DFT results

| Compound | Case | Theory | Remark | Result |
|---|---|---|---|---|
| monoclinic Ga2O3 | carbon-carbon pair (C(O)–C(O)), charge -1, spin 1/2, on the O site with 3 Ga at a mean 1.87 Å and the O site with 3 Ga at a mean 1.87 Å, about C2h symmetry, nucleus: O with 3 Ga at 1.83 to 1.96 Å, 3.18 Å from the atom with the most spin, mean of 4 alike | HSE06 | - | smallest-magnitude principal value of the ¹⁷O hyperfine tensor 0.19 MHz; ¹⁷O A-tensor eigenvalue of intermediate magnitude 0.35 MHz; ¹⁷O HFC principal value A_ii (greatest in magnitude) -2.57 MHz; core contribution to the ¹⁷O Fermi contact term 0.63 MHz |
| 4H polytype of CdHfO3 | stress-free, space group P1 | r²SCAN+rVV10 | not checked against measurements; the 4H hexagonal cell's phonons weren't tested | smallest unit-cell parameter 5.607 Å; intermediate lattice parameter 5.613 Å; length of the longest cell axis 10.101 Å; cell volume divided by the number of formula units 69.12 Å³; greatest distance of any atom from its ideal site 3.41 Å |
| gaseous Zn(NH2) | name: amidozinc | binary-encounter-Bethe (BEB) theory on Hartree-Fock orbitals with an ωB97M-V threshold | not checked against measurements | Maxwell-averaged electron ionisation rate coefficient ⟨σv⟩ at T_e = 2 eV 4e-16 m³/s; Maxwell-averaged electron ionisation rate coefficient ⟨σv⟩ at T_e = 3 eV 2.3e-15 m³/s; Maxwell-averaged electron ionisation rate coefficient ⟨σv⟩ at T_e = 5 eV 1.1e-14 m³/s; Maxwell-averaged electron ionisation rate coefficient ⟨σv⟩ at T_e = 10 eV 4.7e-14 m³/s |
| amorphous Si3N4 with areal densities of 4.3 × 10¹⁴ NH2/cm² and 4.3 × 10¹⁴ NH/cm² | C atom (in CO2; bonded to 2 O, and to N of the surface) of reacted CO2 (turned into CH2NO2 (with NH2 from the slab, on Si)), coverage 0.86 per nm² | r²SCAN on r²SCAN+rVV10 geometries | one small patch, and a learned potential made the glass; the surface is metastable, as it has a lower form; other products may be lower | Bader charge on C in the ground state 2.17 e |